Crystal & Space group & Functional & Remark & net magnetic moment μ [μB/atom] \\
\hline
orthorhombic Hf2MgN & #63 & r²SCAN & - & 0.00 \\
cubic MoNb2Ru & #225 & r²SCAN & - & 0.00 \\
hexagonal AuNaTe & #194 & HSEsol & - & 0.00 \\
hexagonal CuPSr & #194 & HSE & - & 0.00 \\
luzonite-type In0.75Ga0.25As & #215 & HSE & - & 0.00 \\
orthorhombic Ga7P8SbSe32 & #23 & optB86b-vdW & - & 0.00 \\
tetragonal Ag2CdGeS4 & #82 & r²SCAN & - & 0.00 \\
orthorhombic Hf2Si2Zr & #26 & r²SCAN & - & 0.00 \\
cubic MnO6Sr2Ti & #225 & r²SCAN+U & - & 0.00 \\
orthorhombic AsScTe & #62 & r²SCAN+rVV10 & - & 0.00 \\
tetragonal CaNiSi & #129 & r²SCAN & - & 0.00 \\
orthorhombic Ag2BaS4Si & #23 & r²SCAN+rVV10 & - & 0.00 \\
triclinic BNdO3 & #2 & r²SCAN & 4f moments left out & 0.00 \\
cubic GaS27Zn26 & #216 & GGA-PBEsol & - & 0.00 \\
cubic BHfN3Zr3 & #221 & r²SCAN+rVV10 & - & 0.00 \\
rhombohedral CSc5 & #166 & r²SCAN & the magnetic order is undecided & 0.39 \\
triclinic O16SiZr7 & #1 & r²SCAN & - & 0.00 \\
monoclinic F6Ga2Mn & #15 & r²SCAN+U & - & 0.00 \\
orthorhombic Ca3Cu4 & #63 & r²SCAN & - & 0.00 \\
cubic Na4PbRb6Tl12 & #204 & r²SCAN+rVV10 & - & 0.00 \\
monoclinic Ir16SbSi15 & #8 & r²SCAN & - & 0.00 \\
tetragonal Hg24NbSe32Zn7 & #121 & r²SCAN+rVV10 & the magnetic order is undecided & 0.03 \\
hexagonal Cd5Mg & #189 & r²SCAN & - & 0.00 \\
orthorhombic BiNi2S & #51 & r²SCAN & - & 0.00 \\